Simulation summary

1. an O vacancy in amorphous InGaZnO4, mean over 3 sites with 2 In + 1 Ga around the O site: HSE06 (remark: a learned potential made the glass; not checked against measurements; the RPA puts such levels lower in energy; some of its traps are shallow in r2SCAN, and may ionise in a larger cell) trap depth E_c − E_t (2+/0) 0.03 eV, position of the +2/0 charge-state transition below the conduction band bottom, once each charge state has taken any downhill hop -0.17 eV